{"compound": "tetragonal LiTbTe2", "space_group": "I41/amd", "method": "PBEsol, harmonic", "mean force constant of Te by PBEsol [N/m]": 76}